LAK ΔSCF on r²SCAN geometries predicts that an O atom (neighbours Ga at 1.87 Å (which has 4 O), In at 2.11 Å (5 O), In at 2.22 Å (5 O)) in amorphous In-Ga-Zn oxide (In:Ga:Zn = 10:1:1) (defect-free, quenched sample 1) (remark: not checked against measurements; a learned potential made the glass) has a core-level O 1s binding-energy shift (relative to its element's mean in the defect-free film) of 0.60 eV.

HSE06 ΔSCF gives an O atom (bonded to 3 In at 2.06 to 2.13 Å; 3.1 Å from the defect's centre; 2.8 Å into the amorphous In2O3 from the interface) at an O vacancy with added NH (charge 0; 1.0 Å into the amorphous In2O3 from the interface) in a stack of HfO2 on In2O3 (both amorphous) (remark: atoms' shifts narrowly missed their lab check; one small model of the interface) a core-level O 1s binding-energy shift (relative to the same atom without the defect) of 0.04 eV.